DFT results

formula	symmetry	case	method	volume [A^3/atom]
Cs-Ag compound CsAg	Pm-3m	-	r²SCAN	44
Ta-Cu compound TaCu5	P-62m	-	N12	13
ScRh3B2	P6/mmm	-	r²SCAN	13
BaAu2SiTe3Se	P1	uniaxial strain ∥ [100]: -1.6%	HSE06	33
In5P2As2Sb	I-4m2	-	SOGGA	28
Sr-Y-Al compound Sr3YAl8	P3m1	-	r2SCAN+SOC	23
TaZrCN	P6_3mc	-	r²SCAN	12
vanadium aluminum tin carbide V4AlSnC2	P-6m2	-	HSE06	12